A neutral Ni interstitial in KNiRhCl6 (P312) (27-atom cell) was studied in mBEEF, where its net magnetic moment of the simulation cell (spin only) equals 6 Bohr magnetons and its largest atomic spin magnetic moment equals 1.548 Bohr magnetons.
Within AM05, the Ba_i^{0} defect in tetragonal BaCoSi (No. 129) (24-atom host supercell) (remark: doubtful) is found to have a net magnetic moment of the simulation cell (spin only) of 0.002 Bohr magnetons.
The Li_i^{0} defect in triclinic FeAsO4 (No. 2) (36-atom host supercell) was studied in vdW-DF2 (remark: doubtful), where its net magnetic moment of the simulation cell (spin only) equals 0.160 Bohr magnetons and its largest atomic spin magnetic moment equals 3.880 Bohr magnetons.
Within DFT (r2SCAN), Ca substituting for Sc in Sr2ScBiO6 (P21/c) (1 in 4) is found to have a net magnetic moment of the simulation cell (spin only) of 1 Bohr magnetons and a largest atomic spin magnetic moment of 0.061 Bohr magnetons.
Within DFT (PBEsol), the Vac_Cs^{0} defect in monoclinic Cs2UO2Cl4 (No. 12) (36-atom host supercell) is found to have a net magnetic moment of the simulation cell (spin only) of 0.984 Bohr magnetons and a largest atomic spin magnetic moment of 0.065 Bohr magnetons.
Within DD-RSH-CAM, C substituting for O (next to 4 La) in La2Zr2O7 (Fd-3m) (1 in 28) is found to have a net magnetic moment of the simulation cell (spin only) of 2 Bohr magnetons and a largest atomic spin magnetic moment of 0.814 Bohr magnetons.
The As_Si defect in ilmenite-type ZnSiO3 (1 in every 8 substituted) was studied in PBEsol+SOC, where its net magnetic moment of the simulation cell (spin only) equals 0.925 Bohr magnetons, its largest atomic spin magnetic moment equals 0.227 Bohr magnetons and its largest absolute orbital contribution to an atom's magnetic moment equals 0.000 Bohr magnetons.
The Vac_As^{0} defect (site 3 of 4) in monoclinic Ga2AlPAs2 (No. 5) (48-atom host supercell) was studied in TASK, where its net magnetic moment of the simulation cell (spin only) equals 1 Bohr magnetons and its largest atomic spin magnetic moment equals 0.280 Bohr magnetons.
A neutral Cr vacancy in CrTe2I (C2/m) (24-atom cell) was studied in rVV10 (remark: doubtful: the moment doesn't fit the electron count, so bands are partly filled on this k-mesh), where its net magnetic moment of the simulation cell (spin only) equals 12.15 Bohr magnetons and its largest atomic spin magnetic moment equals 3.059 Bohr magnetons.
N substituting for O (site 2 of 4) in Na2BSO4F3 (P-1) (6.25% N) was studied in DFT (r2SCAN), where its net magnetic moment of the simulation cell (spin only) equals 1 Bohr magnetons and its largest atomic spin magnetic moment equals 0.521 Bohr magnetons.
The Pb_Ga defect (site 3 of 8) in triclinic Ga8Te4Se3S (No. 1) (1 in every 16 substituted) was studied in r2SCAN+D3(BJ) (remark: doubtful: the moment doesn't fit the electron count, so bands are partly filled on this k-mesh), where its net magnetic moment of the simulation cell (spin only) equals 0.781 Bohr magnetons and its largest atomic spin magnetic moment equals 0.127 Bohr magnetons.
Within DFT (PBEsol), the Pb_In defect (site 3 of 4) in triclinic In4NP2As (No. 1) (1 in every 16 substituted) (remark: doubtful) is found to have a net magnetic moment of the simulation cell (spin only) of 0.318 Bohr magnetons and a largest atomic spin magnetic moment of 0.053 Bohr magnetons.